| Formula | Symmetry | Case | Theory | Remark | Result |
|---|---|---|---|---|---|
| solid Ti(C7H7)(C5H4Me) (C7H7 has SMILES C1=CC=C[CH-]C=C1) | - | molecular crystal, P21/c symmetry, primitive-cell Z = 4, hypothetical structure with the Zr analogue as template | PBE0-D4//rev-vdW-DF2 | the same calculation in rev-vdW-DF2 missed its lab check on differences between like compounds; melting and decomposition are ignored; this method overstates metal-organics' vapor pressures, on average over tenfold; a very soft mode may overstate the entropy and pressure | log10 of the vapor pressure in Pa at 25 °C 0.9; log10 of the vapor pressure in Pa at 50 °C 2.0; log10 of the vapor pressure in Pa at 100 °C 3.8; log10 of the vapor pressure in Pa at 150 °C 5.2; equilibrium sublimation temperature at p = 1 Torr 325 K |
| dissociation of MoF4Cl2 into MoF3Cl2 and F in the gas phase | - | - | PBE0-D3(BJ)//ωB97X-D3(BJ) | not checked against measurements | 0 K bond dissociation energy 3.13 eV |
| non-polar orthorhombic (Pbcn) HfO2 with Ca on 3.12% of the cation sites and compensating vacancies on 1.56% of the O sites | - | clamped to the polar phase's (001) plane at -3% biaxial strain, in its own lowest orientation, one quasi-random Hf31CaO63 cell | r2SCAN+rVV10 | not checked against measurements | pseudocubic lattice parameter, shortest axis 4.871 angstrom; pseudocubic lattice parameter b_pc, with a_pc ≤ b_pc ≤ c_pc 5.078 angstrom; longest pseudocubic axis 5.777 angstrom |
| amorphous TiO2 with 4.1 OH per nm² | - | reaction O-H* + SiMe3(NMe2) → O-SiMe3* + HNMe2 (SiMe3(NMe2) = (dimethylamino)trimethylsilane), 1.46 nm² cell, gas at 10 Pa | transition-state theory on rev-vdW-DF2//r2SCAN+rVV10 | this method missed its lab check on sticking probabilities; one patch of a glass that a learned potential made | E_a(from adsorbed state, 250 °C) in the Arrhenius rate law 0.31 eV; log10 k_fwd (k_fwd in s⁻¹, adsorbed reactant) at 250 °C 9.8; log10(k_−1/s⁻¹) for the reverse step at 250 °C 3.6; log10 of the reactive sticking coefficient at 250 °C -1.1 |
| a-InGaZnO (In:Ga:Zn = 2:1:2) | - | O atom (bonded to 2 In and 1 Zn; 3.09 Å from the defect) at an O vacancy (charge 0; the missing O was bonded to 1 In and 3 Zn; nearest metals Zn at 1.5 Å, Zn at 1.6 Å, In at 2.0 Å, Zn at 3.1 Å and Ga at 3.6 Å) | LAK on r2SCAN geometries | such values missed their lab check; a learned potential made the glass | C_Q(¹⁷O) 4.79 MHz |
| oxygen vacancy in Pt(111)/amorphous HfO2/Pt(111) capacitor stack | - | in amorphous HfO2, 7.9 Å from the outermost electrode layer at interface 2, site with 3 Hf nearest neighbours, areal density 9.9×10¹³ cm⁻² | r²SCAN | one site in one model; includes a wider rearrangement of the stack; a lone defect's would differ; not checked against measurements | defect formation energy for electrons exchanged with the electrode Fermi level, with respect to O2 molecules 3.71 eV; E_scav(O), this site → interstitial in the electrode interior (negative = exothermic) 4.73 eV; energy change on moving this site's O atom to the closer interface (negative if energetically favorable) 2.16 eV |
| S_Si in IrSi(011) (Si-terminated, top-plane site) | - | b < a < c setting | RPBE on rescaled rev-vdW-DF2 geometries | the same calculation in rev-vdW-DF2 missed its lab check on pure metals | E_sub (S from H2S(g) − H2(g), Si to Si(s)) 0.50 eV |
| reaction MoCp(CO)(NO)* → MoCp(NO)* + CO* on Mo(110) | - | - | r2SCAN+rVV10//rev-vdW-DF2 | the same calculation in rev-vdW-DF2 missed its lab check | activation energy (E_a) relative to the adsorbed reactant state 1.02 eV |
| one Mg atom filling a monovacancy 4.6 Å beneath the W(100) surface | - | - | RPBE on rescaled rev-vdW-DF2 geometries | the same calculation in rev-vdW-DF2 missed its lab check on pure metals | reaction energy ΔE for host + Mg(s) → Mg-substituted host + W(s) 1.66 eV |
| α-cristobalite SiO2(101) surface with 4.9 single silanols/nm² | - | etch step (*O)3Si(CF3) + H2O(g) → (*O)2Si(CF3)(OH) + *OH (H2O breaking the Si-O back bond), periodic slab with a lateral area of 1.63 nm² | transition-state theory on HSE06-D3(BJ)//r2SCAN+rVV10 with a ωB97M-V cluster correction | r2SCAN+rVV10 missed its lab check on barriers; a higher saddle may lie on the way | log10 of the rate of passage through the TS in s⁻¹ per free site from the gas-phase reactant at 1 Torr and 25 °C -15.0; log10 of the rate of passage through the TS in s⁻¹ per free site from the gas-phase reactant at 1 Torr and 250 °C -7.8; log10 of the rate of passage through the TS in s⁻¹ per free site from the gas-phase reactant at 1 Torr and 600 °C -3.8; log₁₀[k(25 °C)/s⁻¹] for reaction from the adsorbed complex -12.0; log₁₀[k(250 °C)/s⁻¹] for reaction from the adsorbed complex -1.6; log₁₀[k(600 °C)/s⁻¹] for reaction from the adsorbed complex 3.9 |
| amorphous HfO2 with a surface OH density of 6.7 nm⁻² | - | C atom (bonded to 3 H and Al; C-Al 1.99 Å) of intact adsorbed AlMe3, coverage 0.84 × 10¹⁴ cm⁻² | r2SCAN on r2SCAN+rVV10 geometries | one small patch, and a learned potential made the glass; a bond of the surface opens | Bader atomic charge q(C) in the electronic ground state -0.65 e; final-state Bader charge of C, including the core-hole charge -1.33 e; ΔN_Bader of the adsorbate (core-hole state minus ground state, overestimates charge transfer) 0.08 |
| BN | F-43m | vacancy of B, charge -2, spin 1/2, about C3v symmetry, nucleus: B with 4 N at 1.56 Å, 3.83 Å from the atom with the most spin, mean of 3 alike | PBEsol on HSE06 geometries | not a gapped ground state in this method | isotropic hyperfine parameter a for ¹¹B 1.44 MHz; axial part b of the boron-11 hyperfine tensor (where A∥ = a + 2b) 0.64 MHz; e²qQ/h for ¹¹B 0.10 MHz; local spin population from Voronoi analysis 0.003 electrons |